Computed values

* SrCuSF [No. 129], (1 0 0) face, 13.6 Å film: SG4 valence band maximum below the vacuum level 3.7 eV